Calculated properties

compound; system; method; remark; areal density of contacts from the film's Hf to the electrode's Ti [per nm²]; shortest length of contacts from the film's Hf to the electrode's Ti [Å]; mean length of contacts from the film's Hf to the electrode's Ti [Å]
a shorted capacitor of polar (Pca21) Hf0.5Zr0.5O2 (001) between Ti-ended TiN(111) electrodes; 8 cation planes thick, ordered alloy, at +2% biaxial strain, rock-salt TiN strained to fit the film, abrupt single-domain model, polarization counted from cubic fluorite, at the interface that the polarization points away from; r2SCAN+rVV10; not checked against measurements; 13.3; 2.96; 3.48
a shorted capacitor of polar (Pca21) Hf0.5Zr0.5O2 (001) between Ti-ended TiB2(0001) electrodes; 8 cation planes thick, ordered alloy, AlB2-type TiB2 strained to fit the film, abrupt single-domain model, polarization counted from cubic fluorite, at the interface that the polarization points away from; r2SCAN+rVV10; not checked against measurements; 11.4; 3.01; 3.38